Simulation summary

ωB97M-V//r2SCAN+rVV10 gives the reaction Si-H* + SiH4 → Si-SiH3* + H2 on dimerized Si(100)-(2×1) surface saturated with one H atom per dimer atom (1.18 nm² cell) (remark: r2SCAN+rVV10 missed its lab check on barriers) a ΔE‡ (from the adsorbed state) of 2.86 eV and a transition-state energy relative to the separated reactants of 2.59 eV.
optB88-vdW//r2SCAN+rVV10 predicts that the reaction CHO2* + H2 → HCOOH + H* at a full inhibitor layer of HCOOH (bound by HCOOH + OH* → CHO2* + H2O; 1.4 per nm²) on methylated amorphous SiO2 with 2.8 × 10¹⁴ Si-CH3/cm² and 1.4 × 10¹⁴ OH/cm² (SiOCH model) (1.45 nm² cell) (remark: r2SCAN+rVV10 missed its lab check on layers' densities and losses; one patch of a glass that a learned potential made; the slab may have a lower form) has a ΔE‡ (from the adsorbed state) of 1.89 eV, a transition-state energy relative to the separated reactants of 1.76 eV, a final-state energy with products adsorbed, relative to reactants at infinite separation of 0.67 eV, a ΔE_r for non-interacting reactants going to non-interacting products of 1.02 eV and an energy of desorption of the volatile product of 0.36 eV.
HSE06-D3(BJ)//r2SCAN+rVV10 with a ωB97M-V cluster correction predicts that the reaction N-SiH(NMe2)2* + H → N-SiH(NMe2)* + HNMe2 (ligand's removal by a hydrogen atom; following N-H* + SiH(NMe2)3 → N-SiH(NMe2)2* + HNMe2; the grafted Si is bonded to one NH of the surface) on β-Si3N4(0001) terminated with 6.0 NH2 and 6.0 NH groups per nm² (1.50 nm² cell) (remark: not checked against measurements; the saddle covers only part of the step) has a transition-state energy relative to the adsorbed state of 0.21 eV, a transition-state energy relative to the separated reactants of 0.18 eV and a maximum uphill energy along the full pathway through desorption, from any state to any later one of 0.25 eV.
HSE06-D3(BJ)//r2SCAN+rVV10 with a ωB97M-V cluster correction gives the etch step (*Si)SiF3 + HF(g) → *SiH + SiF4(g) (HF breaking the last Si-Si back bond; once the site has reacted with 2 HF) on H-terminated Si0.5Ge0.5(100)-(2×1) with one H per dimer atom (at the Si that starts bonded to F at 1.58, F at 1.59, F at 1.59 and Si at 2.33 Å, whose 2.33 Å bond breaks, 1.22 nm² cell) (remark: r2SCAN+rVV10 missed its lab check on barriers; one random arrangement of the alloy) an intrinsic activation barrier (referenced to the adsorbed reactants) of 1.63 eV and a transition-state energy relative to the separated reactants of 1.41 eV.